Computed values

1. C1 N2 Ta2 Zr1 [P3m1]: PET-MAD-S 1.6 (machine-learned potential) C44 176.5 GPa, Poisson's ratio (Hill) 0.275, vL (polycrystal) 5.761 km/s, transverse sound velocity vt of the polycrystalline aggregate 3.211 km/s, θD from the mean sound velocity 473.0 K
2. C2 In1 Si1 V4 [P-6m2]: MACE-MPA-0 (machine-learned potential) C44 80.97 GPa, Poisson's ratio (Hill) 0.281, vL (polycrystal) 6.699 km/s, transverse sound velocity vt of the polycrystalline aggregate 3.699 km/s, θD from the mean sound velocity 530.8 K